Simulation summary

Q: What does HSE06-D3(BJ)//r2SCAN+rVV10 with a CCSD(T) cluster correction give for the reaction O-H* + AlMe3 → O-AlMe2* + CH4 (first ligand exchange) on amorphous SiO2 with 4.1 × 10¹⁴ OH groups/cm² (in-plane supercell area of 1.45 nm²) (remark: not checked against measurements; one patch of a glass that a learned potential made)?
A: The reactant E_ad (negative for exothermic adsorption) is -1.13 eV, the reaction energy from separated reactants to separated products is -2.50 eV, the ΔE (separated reactants → adsorbed products, before desorption) is -2.60 eV and the gaseous product desorption energy is 0.10 eV.

Task: estimate the ωB97M-V//r2SCAN+rVV10 with a CCSD(T) cluster correction result for the reaction GeH2(g) + Cl* → GeH2Cl* (insertion in a surface bond) at a surface Si atom on Cl-covered Si(001)-2×1 (2.36 nm² cell) (remark: not checked against measurements).
Answer: pre-reaction adsorption energy, negative when bound -0.35 eV and E(product) − E(separated reactants) -1.79 eV

Q: What does rev-vdW-DF2//r2SCAN+rVV10 give for the reaction SiH4(g) → SiH3* + H* (dissociative adsorption) at the two atoms of one dimer (bare Si and bare Si) on clean Si(001)-(2×1) surface with one C substituted just below the reaction site (A = 2.36 nm² per surface cell) (remark: not checked against measurements)?
A: The pre-reaction adsorption energy, negative when bound is -0.36 eV and the E(product) − E(separated reactants) is -2.20 eV.

Q: What does ωB97M-V//r2SCAN+rVV10 with a CCSD(T) cluster correction give for the reaction SiHCl3(g) + H* → SiHCl2* + HCl(g) (exchange with a surface group; the two bonds swap partners) at a surface Ge atom next to Si on H/Si(001)-(2×1) (A = 2.36 nm² per surface cell) (remark: not checked against measurements)?
A: The pre-reaction adsorption energy, negative when bound is -0.33 eV, the reaction energy from separated reactants to separated products is 0.36 eV, the reaction energy ΔE, separated reactants → adsorbed products (before desorption) is 0.19 eV and the product desorption energy is 0.16 eV.

Task: estimate the ωB97M-V//r2SCAN+rVV10 result for the etch step CH2F2(g) → CH2F (on 1 Hf and 1 O) + F (on 1 Hf) (CH2F2 breaking its C-F bond) on clean m-HfO2(-111) (surface area of 1.31 nm² per cell) (remark: not checked against measurements).
Answer: binding energy of the reactant on the surface before reaction (negative if bound) -0.88 eV and energy of the product relative to the separated reactants -2.31 eV

Task: estimate the HSE06-D3(BJ)//r2SCAN+rVV10 result for the reaction GeH4(g) + H* → GeH3* + H2(g) (exchange with a surface group; the molecule's Ge atom gives one of its own H atoms to the leaving group, and takes the surface's) at a surface Ge atom on H/Ge(001)-(2×1) (A = 2.56 nm² per surface cell) (remark: not checked against measurements).
Answer: pre-reaction adsorption energy, negative when bound -0.32 eV, reaction energy from separated reactants to separated products -0.53 eV, reaction energy ΔE, separated reactants → adsorbed products (before desorption) -0.61 eV and product desorption energy 0.08 eV